LAK on r2SCAN geometries gives oxygen-doped Si3Ge (P-4m2) containing 7.5×10²⁰ cm⁻³ of substitutional O_Si (2.08% of that sublattice) (ordered alloy, charge-neutral dopants repeated periodically, Si_2Ge_2-coordinated site, cell at the pristine-host r2SCAN lattice, site symmetry mm2 (C2v), spin-orbit omitted) (remark: not checked against measurements) a shift of the valence band edge on doping (aligned at the host's cores) of -0.174 eV, a spectral weight kept by the valence band edge of 74 % and a share of the valence band edge on O of 1.9 %.